Computed values

1. Al7P5As2 in Cm, no. 8, neutral P-on-Al antisite defect (P_{Al}) (site 2 of 7), 42-atom supercell: revTPSS net spin magnetization integrated over the cell 0.000 μ_B, largest single-site spin moment (m_max) 0.000 μ_B